FeCoNi6 (space group No. 63) by HSE06 (remark: doubtful: it includes the strain energy of another functional's geometry) => mixing energy relative to CoNi3 and FeNi3 in the I4/mmm structure 2.079 meV per atom